Calculated properties

With EAM (force field), we obtain for the (0001) surface of W4Mo (space group R-3m) (4.6 Å film) a surface energy per unit area of 3.36 J m⁻². With rev-vdW-DF2, we obtain for the (110) surface of fluorite-type Al2Cu (space group Fm-3m) (8.1 Å film) a density of states within about 0.2 eV of the Fermi energy of 0.482 states/eV per atom. Calculations on hexagonal C6Nb2Ta3W (space group P-62m) with DFT (PBEsol) yield an average volume per atom of 11.1 Å³ per atom. With DFT (PBE), we obtain for the (11-20) surface of GeSi3C3Sn (space group P3m1) (6.7 Å film) an ionisation energy of 4.44 eV. Calculations on tetragonal GeSi2Sn3 (space group I-4m2) with PET-OMAD-S (machine-learned potential) yield an average volume per atom of 27.2 Å³ per atom. Calculations on tetragonal As2BaCu2 (space group I4/mmm) with DFT (PBEsol) yield a ΔEf of -0.55 eV per atom. Calculations on the (111) surface of cubic Ag2O (space group Pn-3m) (8.3 Å film) with DFT-LDA yield an ionisation energy of 5.62 eV. With optB88-vdW, we obtain for SnSiGe2 (space group P3m1) (remark: doubtful: it includes the strain energy of another functional's geometry) a ΔEf of 0.14 eV per atom. In the lab, Ag (Fm-3m) shows a mean surface energy of 1.14 J/m² (crystal-vapour). Calculations on a (0001)-oriented surface of dhcp silver (slab thickness = 11.8 Å) with PW91 (remark: doubtful: it includes the strain energy of another functional's geometry) yield a surface energy per unit area of 0.66 J m⁻². As measured, CuTi (P4/nmm) has a = 3.12, c = 5.92 Å (B11). As measured, CuTi (amorphous) has a density of 6.25 g/cm³. With DFT (PBE), we obtain for B11 CuTi a lattice parameter a of 3.125 angstrom, a lattice parameter c of 5.917 angstrom, a mass per unit volume of 6.404 g/cm3, a mean nearest-neighbour (NN) spacing of 2.605 angstrom and a minimum interatomic distance of 2.568 angstrom. Calculations on orthorhombic ordered Zn0.75Cd0.25As2 (space group C222) with PBE0 yield a calculated widest band gap in the vicinity of the Fermi level of 1.670 eV and a calculated electronic gap between occupied and empty levels of 1.670 eV. Calculations on a (001)-oriented surface of tetragonal CoFe4 (space group I4/mmm) (slab thickness = 21.4 Å) with r2SCAN+rVV10 (remark: doubtful: it includes the strain energy of another functional's geometry) yield a surface energy per unit area of 2.97 J m⁻². With DFT (r2SCAN), we obtain for the (10-10) surface of w-BN (space group P63mc) (19.9 Å film) (remark: doubtful: it includes the strain energy of another functional's geometry) a surface energy per unit area of 2.14 J m⁻². With vdW-DF-cx, we obtain for hexagonal MoS4Ta (space group P-6m2) a density of states within about 0.4 eV of the Fermi energy of 0.335 states/eV per atom. Calculations on monoclinic ordered Sn0.5Si0.5O2 (space group Pc) with DFT (PBEsol) yield a static relative permittivity of 5.3. With hybrid DFT (HSE06), we obtain for orthorhombic ordered Sn0.75Ge0.25O2 (space group Immm) a calculated widest band gap in the vicinity of the Fermi level of 2.765 eV and a calculated electronic gap between occupied and empty levels of 2.765 eV.